Computed values

gaseous CuCl(NMe3), name: chloro(trimethylamine)copper by ωB97M-V//ωB97X-D3(BJ) (remark: not checked against measurements; the ion is at best metastable) -> vertical electron detachment energy of the weakly bound anionic fragment complex 1.55 eV